Simulation summary

ordered In0.5Ga0.25Al0.25P0.75As0.25 (Cm, monoclinic)
functional: HSE06
theoretical min. direct gap: 1.764 eV